Compound & System & Method & Remark & Smallest bonded Mo–Mo distance [Å] & Largest bond length d(Mo–Mo) [Å] & Molybdenum–chlorine bond distance to the adsorbate [Å] \\
\hline
clean Mo(110) surface & surface Mo atom (bonded to 10 Mo, and to Cl of the adsorbate; level with the adsorbate-free surface's top heavy atom; one of 4 alike) beside reacted AlMeCl2 (split into CH3Al (on Mo) and 2 × Cl (on Mo)), coverage 0.89 per nm² & r2SCAN+rVV10 & other products may be lower & 2.61 & 3.16 & 2.54 \\